Computed values

1. Ge4STeSe2 in Pm: r²SCAN+rVV10 volume 24.2 Å³ per atom
2. SnSe2 in I-42d, (110) surface, 10.2 Å film: GGA-PBEsol mean distance to the nearest neighbour 2.492 Å, distance between the film's outermost nuclei 9.104 Å, shortest distance between two atoms 2.348 Å